At the transition-state theory on rev-vdW-DF2//r2SCAN+rVV10 (no better than guessing on published processes) level, the initial uptake of MoCl5 after the inhibitor pyridine (100 Pa; a layer with a one-molecule gap in each cell wherever it stays) on clean TiN(100) vs. a-SiO2 with 4.1 OH/nm² (precursor at 10 Pa) (remark: this method missed its lab check on sticking probabilities; first steps on ideal surfaces, not a film's selectivity; one patch of a glass that a learned potential made; the slab has a lower form; this approach missed its lab check on selectivity; uptake on SiO2 may be too low; uptake on TiN(100) may be too high) shows a base-10 logarithm of the TiN(100)-to-SiO2 uptake rate ratio at 250 °C of 2.0 and a base-10 logarithm of the TiN(100)-to-SiO2 uptake rate ratio at 550 °C of 2.8.